Simulation summary

With r2SCAN+rVV10, we obtain for GaCrTe3 (R3m, rhombohedral) a formation energy per atom of -0.41 eV atom⁻¹.
Calculations on Li3CuC6 (C2/m) with PBE yield a formation energy per atom of 0.05 eV atom⁻¹.
With HSEsol, we obtain for Li2CdSiS4 (I-42m, tetragonal) a formation energy per atom of -1.09 eV atom⁻¹.
Calculations on Fe2MoI6 (P-1, triclinic) with r2SCAN+U+rVV10 yield a formation energy per atom of -0.38 eV atom⁻¹.
With PBE, we obtain for BaGd2O4 (Cmcm, orthorhombic) a formation energy per atom of -3.17 eV atom⁻¹.
With PBE, we obtain for TaOs3 (Pm-3m, cubic) a formation energy per atom of -0.13 eV atom⁻¹.
Calculations on TiBAsO6 (Fdd2, orthorhombic) with HSE06 yield a formation energy per atom of -2.17 eV atom⁻¹.
With PBE, we obtain for caesium hexachloroniobate(V) (CsNbCl6) (R-3, rhombohedral) a formation energy per atom of -1.56 eV atom⁻¹.
Calculations on CaMn4O8 (Cm, monoclinic) with r2SCAN+U yield a formation energy per atom of -2.20 eV atom⁻¹.
With r2SCAN, we obtain for Tb(OH)3 (P2/m) a formation energy per atom of -1.90 eV atom⁻¹.
Calculations on Ba2Pd4GaSn (Pnnm) with r2SCAN+rVV10 yield a formation energy per atom of -0.70 eV atom⁻¹.
With r2SCAN, we obtain for Mn2Ni2N (P4/mmm, tetragonal) a formation energy per atom of -0.29 eV atom⁻¹.
Calculations on CoFe2Se4 (P21/m) with r2SCAN yield a formation energy per atom of -0.30 eV atom⁻¹.
With PBE, we obtain for orthorhombic cesium lead trichloride (Pnma, orthorhombic) a formation energy per atom of -1.57 eV atom⁻¹.
Calculations on rubidium germanium tribromide (RbGeBr3) (R3m, rhombohedral) with r2SCAN+rVV10 yield a formation energy per atom of -1.17 eV atom⁻¹.
Calculations on ScAuGe (P63mc, hexagonal) with r2SCAN yield a formation energy per atom of -0.79 eV atom⁻¹.